## CaMn2As2 (I4/mmm)
r2SCAN results
average partial charge on calcium by Bader partitioning: 1.50 e
average partial charge on manganese by Bader partitioning: 0.72 e
average partial charge on arsenic by Bader partitioning: -1.47 e

## orthorhombic PtAu<sub>5</sub> (Cmmm, No. 65)
r2SCAN results
Pt 5d contribution to N(E<sub>F</sub>) in states per eV per Pt atom: 0.45
Au 5d contribution to N(E<sub>F</sub>) in states per eV per Au atom: 0.093